monoclinic SiPN3 (#9) was studied in diffusion Monte Carlo on cohesion (with LDA's fixed nodes, against r²SCAN), where its cohesive energy correction ΔE_coh from diffusion quantum Monte Carlo equals 0.01 eV atom⁻¹.
monoclinic Zn2P2S6 (#12) was studied in HSE06, where its theoretical direct band gap equals 3.57 eV.
orthorhombic BiIr2O7 (#60) was studied in r²SCAN+rVV10, where its volume per atom equals 12.1 Å^3/atom.
Within r²SCAN, Mn2IrPt (P4/mmm) is found to have a largest local moment of 3.77 μB and a magnetic energy difference ΔE = E_other − EFM (lowest-energy other order) of -153.9 meV per magnetic atom.
Ti7Mn8Sn5 (P4/m) was studied in r²SCAN, where its formation energy equals -0.23 eV atom⁻¹.
hexagonal Na2TcPb (#187) was studied in r²SCAN (remark: the magnetic order is undecided), where its largest local moment equals 0.10 μB, its magnetization equals 0.00 T and its magnitude of the spin polarisation P at the Fermi energy equals 4 %.
Within r²SCAN, TbH3 (Fm-3m) (remark: 4f moments left out) is found to have a net spin moment of 0.00 μB/atom.
Within r²SCAN, orthorhombic BaIn2 (#74) is found to have a D_calc of 6.23 g/cm^3, an energy above the convex hull of competing phases of -74 meV atom⁻¹, an atomisation energy per atom of 2.93 eV atom⁻¹ and an electronic DOS g(EF) of 0.19 per eV per atom.
Within PBEsol+DMFT at 600 K with a fixed double counting, FeSi2P3 (Imm2) (double counting: fixed, bands: pbesol, kelvin: 600) is found to have a relative DMFT spectral weight of the magnetic ions at the poorer gap edge (taken as 0 for no gap or a gap set by a wide band) of 0.00 %.
rhombohedral SrIn2Ge2As2 (#166) was studied in r²SCAN+rVV10, where its theoretical bandgap equals 0.00 eV.
The (111) surface of NiPt (I41/amd) was studied in r²SCAN, where its surface energy equals 1.93 J/m².
rhombohedral Mg6Bi3Sb (#148) was studied in HSE06, where its theoretical direct band gap equals 0.93 eV.
Within r²SCAN+rVV10, tetragonal Nb3InBi (#99) is found to have a D_calc of 9.45 g/cm^3, an energy above the convex hull of competing phases of 66 meV atom⁻¹, an atomisation energy per atom of 5.13 eV atom⁻¹ and an electronic DOS g(EF) of 0.58 per eV per atom.
Within r²SCAN+DMFT at 600 K with a fixed double counting, paramagnetic, Nb12MnIr3 (Fm-3) (double counting: fixed, bands: r2scan, kelvin: 600) is found to have a band gap of the paramagnetic state from DMFT of 0.0 eV, a DMFT mass enhancement of 1.12, an electronic specific heat coefficient γ per formula unit from dynamical mean-field theory of 20.3 mJ/(mol K²), a largest long-time local moment (z component, paramagnetic DMFT) of 0.40 μB and a largest equal-time local moment along one axis in DMFT of 2.14 μB.
trigonal CuC (#164) was studied in r²SCAN+rVV10 (remark: the magnetic order is undecided), where its largest local moment equals 0.11 μB, its magnetization equals 0.01 T and its magnitude of the spin polarisation P at the Fermi energy equals 6 %.
orthorhombic MoMnP (#62) was studied in r²SCAN, where its D_calc equals 7.91 g/cm^3, its energy above the convex hull of competing phases equals 11 meV atom⁻¹, its atomisation energy per atom equals 4.58 eV atom⁻¹ and its electronic DOS g(EF) equals 0.45 per eV per atom.
monoclinic In2HfO5 (#14) was studied in r²SCAN, where its theoretical bandgap equals 3.04 eV.
Within r²SCAN, Cu5Si2 (P4/mmm) is found to have a net spin moment of 0.00 μB/atom.
monoclinic BaS3O9 (#13) was studied in HSE06, where its volume per atom equals 20.0 Å^3/atom.
Within r²SCAN, orthorhombic Ga2IrO6 (110) (#18) (remark: may be polar) is found to have a surface energy of 1.11 J/m².
ZrN2O5 (P-1) was studied in r²SCAN+rVV10, where its volume per atom equals 12.6 Å^3/atom.
tetragonal Ti2W7Fe (#123) was studied in r²SCAN (remark: the magnetic order is undecided), where its net spin moment equals 0.04 μB/atom.
Within r²SCAN, monoclinic BaSrCu2S3 (#4) is found to have a volume per atom of 22.7 Å^3/atom.
Within r²SCAN+rVV10, tetragonal ZnCoS2 (#122) is found to have a net spin moment of 0.00 μB/atom.